Calculated properties

Crystal & Space group & Method & Density ρ [g/cm³] & E$_{hull}$ (compound itself excluded from the hull) [meV per atom] & E$_{coh}$ per atom [eV atom⁻¹] & Electronic DOS g(E$_{F}$) [per eV per atom] \\
\hline
Rh$_{2}$ZnIn & Fm$\bar{3}$m & DFT (r2SCAN) & 10.75 & -10 & 4.20 & 0.32 \\